Calculated properties

1. CH₂CHCCH surface species on C54-TiSi₂(131) with Si and Ti in the outermost layer (axis lengths a < b < c): optB88-vdW//rev-vdW-DF2 (remark: the same calculation in rev-vdW-DF2 missed its lab check on binding energies) harmonic Gibbs free energy of adsorption at 10 Pa and 200 °C -1.99 eV, harmonic Gibbs free energy of adsorption at 10 Pa and 300 °C -1.68 eV, harmonic Gibbs free energy of adsorption at 10 Pa and 400 °C -1.39 eV
2. BiSbTe₃ in P2/m, Ta atom occupying a Sb lattice site, atomically ordered alloy: DD-RSH-CAM (remark: a further charge may be stable; a charge may not be stable; this method missed its lab check) most positive thermodynamically stable charge state 2 e
3. N on O's site near the interface of SiO2 on Si3N4, 0.3 Å into the amorphous Si3N4 from interface 2, at a site bonded to 2 Si: r²SCAN (remark: one site in one model; shallow levels aren't counted) most stable defect charge state with the Fermi energy at the amorphous Si₃N₄ valence-band edge 0.00 e, stable charge state at the CBM of amorphous Si₃N₄ -1 e
4. Si₃N₄ (amorphous, surface NH₂: 4.3 nm⁻², surface NH: 4.3 nm⁻²), etch step (*N)3SiF + HF(g) + HF(g) → (*N)2SiF2 + *NH + HF(g) (HF breaking the Si-N back bond, with a second HF as the proton's relay), Si site, starting coordination 1 F (1.60 Å) + 3 N (1.73, 1.76, 1.78 Å), rupture of the 1.78 Å bond, lateral cell area 1.16 nm²: rev-vdW-DF2//r²SCAN+rVV10 (remark: r2SCAN+rVV10 missed its lab check on barriers; a higher saddle may lie on the way; its edge-sharing tetrahedra may be unusually reactive; one patch of a glass that a learned potential made; one site of one small amorphous model; the surface is metastable, as it has a lower form) saddle-point energy relative to the separated-reactant asymptote -0.75 eV, E_a,rev (from adsorbed products) 1.50 eV